Simulation summary

crystal, symmetry, functional, calculated band-gap energy [eV]
KTlS₃, "Cmc2₁, orthorhombic", evGW@r²SCAN, 2.41